DFT results

non-crystalline In–Ga–Zn oxide with [In]:[Ga]:[Zn] = 1:1:2, Zn atom (with a share of the trapped electrons; neighbours O at 1.91, 1.98 and 2.08 Å; nearest metal Zn at 2.61 Å; 4.59 Å from the defect) at interstitial H (charge -1; as a hydroxyl; nearest metals In at 2.5 Å, In at 2.6 Å, Zn at 2.6 Å, Zn at 2.8 Å and In at 2.9 Å) / r²SCAN (remark: such values missed their lab check; a learned potential made the glass; metals trap two of the electrons, and in HSE06 such forms are almost never as stable as charge +1) / quadrupole coupling C_Q of ⁶⁷Zn: 21.5 MHz / field-gradient asymmetry η: 0.29
hydroxylated α-cristobalite SiO$_2$(101) (single silanols, 4.9 OH/nm²), Ge atom (bonded to 4 F, and to O of the surface) of intact adsorbed GeF4, coverage 0.61 per nm² / r²SCAN on r²SCAN+rVV10 geometries (remark: at best metastable, as a reacted form is lower) / Bader charge of Ge (ground state): 2.70 e / Bader charge of Ge (with the core hole, counting its charge): 3.06 e / adsorbate's gain of Bader electrons with the core hole (which overstates the charge transfer): 0.17
Si(111), with one H on each top Si atom, etch step (*Si)SiH2(OH) + H2O(g) → *SiH + SiH2(OH)2(g) (H2O breaking the last Si-Si back bond), 1.15 nm² cell / HSE06-D3(BJ)//r²SCAN+rVV10 (remark: r2SCAN+rVV10 missed its lab check on barriers) / activation barrier (from the adsorbed state): 1.38 eV / transition-state energy (relative to the separated reactants): 1.01 eV / reverse barrier (from the adsorbed products): 1.81 eV
orthorhombic Pca2₁ HfO$_2$, (011) film at -2% biaxial strain, single domain, axis 1 the long one and 3 along the polarization as counted from fluorite / PBEsol (remark: not checked against measurements) / elastic constant C11: 450 GPa / elastic constant C22: 431 GPa / elastic constant C33: 405 GPa / elastic constant C23: 148 GPa / elastic constant C13: 145 GPa / elastic constant C12: 186 GPa
an isolated pair of neutral Zn and Ir atoms, lowest electronic state found, relative to the separate atoms / scalar-relativistic LDA (remark: not checked against measurements) / interaction energy (0.35 Å apart): 8028.6 eV / interaction energy (0.4 Å apart): 5445.9 eV / interaction energy (0.45 Å apart): 3826.3 eV / interaction energy (0.5 Å apart): 2749.8 eV / interaction energy (0.6 Å apart): 1445.4 eV / interaction energy (0.7 Å apart): 785.9 eV
bare Ru(0001) versus amorphous SiO2 with 4.1 OH per nm², initial uptake of tricarbonyl(trimethylenemethane)ruthenium after the inhibitor N,N-dimethylaniline (100 Pa; a full layer wherever it stays), precursor at 10 Pa / transition-state theory on r²SCAN+rVV10 (no better than guessing on published processes) (remark: this method missed its lab check on sticking probabilities; first steps on ideal surfaces, not a film's selectivity; one patch of a glass that a learned potential made; the reference surface relaxed to a lower form; the slab has a lower form; this approach missed its lab check on selectivity; uptake on Ru(0001) is rough) / log10 of the uptake rate on Ru(0001) over that on SiO2 (150 °C): -5.0
isolated system of one neutral argon atom and one neutral calcium atom, lowest electronic state found, head-on collision, by centre-of-mass energy / scalar-relativistic Hartree-Fock (remark: not checked against measurements) / distance of closest approach (at 1000 eV): 0.4685 Å / distance of closest approach (at 3000 eV): 0.3035 Å
the reaction AlI* → Al* + I* on Al/Co-terminated CoAl(110) / RPBE//rev-vdW-DF2 (remark: an earlier saddle may be higher) / activation barrier from the adsorbed reactant: 0.79 eV / energy of the transition state relative to the gas-phase reactant: -1.87 eV